{"compound": "CrFeCoGe", "space_group": "F-43m", "method": "PBEsol+DMFT", "largest lasting moment of a d shell in the paramagnet [μB]": 2.278, "largest instantaneous moment of a d shell [μB]": 2.566}
{"compound": "Pt2Pd3", "space_group": "I4/mmm", "system": "(110) biaxial strain, ε = +1.5%", "method": "PBEsol+DMFT", "largest lasting moment of a d shell in the paramagnet [μB]": 0.103, "largest instantaneous moment of a d shell [μB]": 0.782, "mass enhancement of the quasiparticles": 1.098}
{"compound": "CaVZnF6", "space_group": "P312", "method": "PBEsol+DMFT", "largest lasting moment of a d shell in the paramagnet [μB]": 2.995, "largest instantaneous moment of a d shell [μB]": 3.020}
{"compound": "VMoN", "space_group": "P4/nmm", "system": "on the lattice of TaMoN", "method": "PBEsol+DMFT", "largest lasting moment of a d shell in the paramagnet [μB]": 0.443, "largest instantaneous moment of a d shell [μB]": 1.855, "mass enhancement of the quasiparticles": 1.453}
{"compound": "ZrTi3N4", "space_group": "I4/mmm", "method": "PBEsol+DMFT", "largest lasting moment of a d shell in the paramagnet [μB]": 0.108, "largest instantaneous moment of a d shell [μB]": 1.442, "mass enhancement of the quasiparticles": 1.193}
{"compound": "CuO", "space_group": "P42/mmc", "system": "+4.5% biaxial strain in the (100) plane", "method": "PBEsol+DMFT", "largest lasting moment of a d shell in the paramagnet [μB]": 0.876, "largest instantaneous moment of a d shell [μB]": 0.960}
{"compound": "RuCuBi2O6", "space_group": "R3", "system": "external pressure of 4 GPa", "method": "PBEsol+DMFT", "remark": "not the ground state", "largest lasting moment of a d shell in the paramagnet [μB]": 1.575, "largest instantaneous moment of a d shell [μB]": 1.969}
{"compound": "Zr2Co2Ag", "space_group": "Immm", "system": "(001) biaxial strain, ε = -0.75%", "method": "PBEsol+DMFT", "largest lasting moment of a d shell in the paramagnet [μB]": 0.233, "largest instantaneous moment of a d shell [μB]": 1.454, "mass enhancement of the quasiparticles": 1.284}